Formula & Space group & System & Theory & Remark & Electron work function [eV] \\
\hline
RhAuCu$_{2}$(110) surface & P4/mmm & 7.8 Å thin film & TM & - & 5.02 \\
CaRuBN(100) surface & P4/nmm & 5.4 Å thin film & DFT-PBEsol & - & 3.91 \\
Sr$_{4}$IrPd(001) surface & C2/c & 9.6 Å thin film & MS-B86bl & - & 2.42 \\
La$_{2}$Ru$_{2}$Ga$_{2}$C & - & (100) film, thickness ≈ 13 Å, indices referred to the ordered cell & WC & - & 3.73 \\
CaRuRhAs2 & I-4m2 & (100) surface, 4.1 Å film & MS-B86bl & - & 4.40 \\
MgRu2Al3 & P4/mmm & (110) surface, 8.7 Å film & r2SCAN+D3(BJ)-ATM+SOC & - & 4.42 \\
Sr$_{8}$Ca(001) surface & I4/mmm & 11.8 Å thin film & BLYP & - & 0.64 \\
SrIr2Si2 & - & (100) film, about 8 Å thick (on the ordered crystal's own axes), with Ru for the outermost Ir & HISS & - & 3.59 \\
HgSnBi2 & - & (11-20) film, about 9 Å thick ({110} on the underlying cubic axes), with Zn for the outermost Hg & DFT-r2SCAN & - & 4.44 \\
Cu$_{7}$Al(11$\bar{2}$0) surface & R$\bar{3}$m & 3.9 Å thin film & DFT-r2SCAN & - & 4.50 \\
Pt$_{2}$Ga$_{2}$Al(0001) surface & P$\bar{3}$m1 & 10.3 Å thin film & DFT-HSE06 & - & 4.31 \\
Hf6InN & R-3 & (11-20) surface, 8.4 Å film & DFT-HSE06 & - & 3.66 \\
Y3ZnN & Cmcm & (100) surface, 5.3 Å film & DFT (LDA) & - & 2.12 \\
CaPdMnGe$_{2}$(100) surface & I$\bar{4}$m2 & 8.3 Å thin film & MS0 & - & 3.99 \\
TaFeGe(11$\bar{2}$0) surface & P6$_{3}$mc & 6.1 Å thin film & DFT-HSE06 & doubtful & 4.56 \\
IrRhZnSn & - & (110) film, approx. thickness 9 Å, Pt instead of the outermost Ir & rev-vdW-DF2 & - & 5.03 \\
Sc2MnC2 & C2/m & (001) surface, 10.8 Å film & DFT-r2SCAN & - & 3.08 \\
CaNi$_{4}$Sb$_{2}$(001) surface & P4$_{2}$/mnm & 9.8 Å thin film & DFT-PBEsol & - & 4.15 \\
α-RuI$_{3}$ & R$\bar{3}$ & sheet, 3L & optB88-vdW & - & 5.47 \\
SrPtIn4 & Cmcm & (110) surface, 4.4 Å film & DFT-HSE06 & - & 3.73 \\
V4ZnC2S & P-6m2 & (11-20) surface, 6.0 Å film & DFT-HSE06 & - & 4.08 \\
Fe$_{6}$AlSi$_{5}$(001) surface & Immm & 5.8 Å thin film & DFT (LDA) & - & 5.06 \\
Ni3Fe & P4/mmm & (110) surface, 3.5 Å film & BEEF-vdW & - & 4.92 \\
CoPdNi$_{3}$(11$\bar{2}$0) surface & R3m & 3.8 Å thin film & DFT-PBEsol & - & 4.65 \\
PtNi$_{8}$(101) surface & I4/mmm & 12.8 Å thin film & EV93 & - & 4.08 \\
Co$_{4}$Ni(110) surface & I4/m & 11.6 Å thin film & MS0 & - & 4.20 \\
RbPdF$_{6}$ & - & (11-20) film, film thickness ~8 Å, plane indexed on the ordered lattice, Cl replacing the outermost F atoms & DFT-PBEsol & - & 7.01 \\
Ta2WCu & - & (110) film, about 9 Å thick, with Pt for the outermost Cu & rev-vdW-DF2 & - & 5.08 \\
LaBr$_{2}$ & R3m & sheet, 4L & vdW-DF-C09 & - & 4.18 \\
NbMo$_{8}$(110) surface & I4/mmm & 13.3 Å thin film & r2SCAN+D3(BJ) & - & 4.55 \\
Mg$_{2}$YAu(001) surface & Cmcm & 12.0 Å thin film & r2SCAN+SOC & - & 3.24 \\
Pt$_{6}$Ni$_{5}$P(001) surface & Immm & 17.2 Å thin film & DFT-r2SCAN & - & 5.22 \\